hexagonal Sc-Co-In compound Sc3CoIn (#194), point defect Rh(Co), 1/6 substitution
functional: GGA-PBEsol
substitutional energy: -0.7 eV

tetragonal Cs2MgBr4 (cesium magnesium bromide) (#139), (100) face, film thickness 8.0 Å
functional: r²SCAN+SOC
computed direct gap Eg,dir: 4.223 eV

CaPo (Fm-3m)
functional: HSE
Voigt–Reuss–Hill shear modulus: 22.24 GPa
polycrystalline Young's modulus (Hill): 54.56 GPa
elastic constant C44: 17.08 GPa
Poisson's ratio (Voigt–Reuss–Hill average): 0.227
polycrystalline longitudinal sound velocity: 3.261 km s⁻¹
aggregate shear-wave velocity VS: 1.939 km s⁻¹

tetragonal SrTiNiAs2 (strontium titanium nickel arsenide) (#119)
functional: HSE
elastic constant C44: 22.21 GPa
Poisson's ratio (Voigt–Reuss–Hill average): 0.317
polycrystalline longitudinal sound velocity: 4.411 km s⁻¹
aggregate shear-wave velocity VS: 2.282 km s⁻¹
Debye temperature from elastic constants: 279.1 K

tetragonal V-W-Ir compound VWIr2 (#123), point defect Ir(V)^0, cell size N_atoms = 32
functional: HSE
average DOS within approximately ±0.4 eV of the Fermi level: 0.460 states/eV per atom

rhombohedral Ru-Co-Pt-Al compound RuCo2PtAl4 (#166), (11-20) face, film thickness 8.3 Å
functional: HSE
remark: doubtful
average DOS within approximately ±0.2 eV of the Fermi level: 0.300 states/eV per atom

metacinnabar (HgS), point defect Nb(Hg), 1/16 substitution
functional: GGA-PBEsol
remark: doubtful: the moment doesn't fit the electron count, so bands are partly filled on this k-mesh
M_tot per cell: 1.963 μ_B
largest single-site spin moment (m_max): 0.905 μ_B

Cs2TlMnCl6 (cesium thallium manganese chloride), (110) film, ca. 8 Å thick, in the ordered crystal's own setting
functional: r²SCAN
electron affinity χ: 5.6 eV